At the DFT (PBE) level, CdZn3O4 (space group Pm) (+3% biaxial strain in the (001) plane, other dimensions held) (remark: doubtful: the gap is so narrow that the bands may be inverted) shows a hole effective mass (harmonic mean over directions) of 0.193 mₑ. At the PET-OMAD-S (machine-learned potential) level, LaNbO4 (space group I41/a) (+2% biaxial strain in the (001) plane) shows an E(ε) − E(0) of 6.348 meV atom⁻¹ and a mean in-plane stress σ∥ (positive = tensile) of 3.307 GPa.